Computed values

At the r²SCAN+rVV10 level, Pca2₁ ZrO2 with 12.5% Yb on cation sites, compensated by vacancies on 3.12% of O sites (stress-free, one quasi-random Zr28Yb4O62 cell) (remark: not checked against measurements; 4f levels left out) shows a calculated band gap E_g (counting any defect levels) of 4.08 eV.
At the HSE06 on r²SCAN+rVV10 geometries level, the polar Pca2₁ phase of HfO2 with 6.25 cat.% Si ((001) film at -3% biaxial strain, one quasi-random Hf30Si2O64 cell, lowest unconstrained path found for polarization reversal in 32 formula units) shows a calculated band gap E_g (at the transition state) of 6.01 eV.
According to DFT-HSE06, GaN (wurtzite), Sc content 25% of all cation sites, Sc in alternate (0001) layers only (stress-free, Ga36Sc12N48 cell) (remark: this method missed its lab check) has a calculated band gap E_g (counting any defect levels) of 3.49 eV.
According to HSE06 on r²SCAN+rVV10 geometries, layered hexagonal (held flat) GaN with Gd on 16.7% of the cation sites (clamped to the wurtzite phase's (0001) plane at +1% biaxial strain, one quasi-random Ga40Gd8N48 cell) (remark: this method missed its lab check; 4f levels left out) has a calculated band gap E_g (counting any defect levels) of 2.66 eV.
According to DFT-HSE06, monoclinic (P21/c) Hf0.5Zr0.5O2 with Ta on 3.12% of the cation sites and N on 1.56% of the anion sites (stress-free, one quasi-random Zr16Hf15TaO63N cell) (remark: not checked against measurements) has a calculated band gap E_g (counting any defect levels) of 5.08 eV.
According to HSE06 on r²SCAN+rVV10 geometries, a 180°-twisted SnS2 bilayer with AbC AcB stacking (under a vertical pressure of 8 GPa, sites lettered from the bottom, anions in capitals) (remark: not checked against measurements) has a calculated band gap E_g of 2.08 eV.
According to DD-PBE0 on r²SCAN+rVV10 geometries, rutile TiO2 with 2 Dy for Ti and 1 O vacancy in 12 formula units (lowest arrangement found, stress-free, space group P1) (remark: not checked against measurements; the rutile cell is partly reconstructed; the rutile cell can't hold a distortion that may lower it; 4f levels left out) has a calculated band gap E_g of 3.61 eV.
According to HSE06 on r²SCAN+rVV10 geometries, rock salt AlN with Ca on 25% of the cation sites and Ti on 25% of the cation sites (stress-free, one quasi-random Al24Ca12Ti12N48 cell) (remark: this method missed its lab check) has a calculated band gap E_g (counting any defect levels) of 2.19 eV.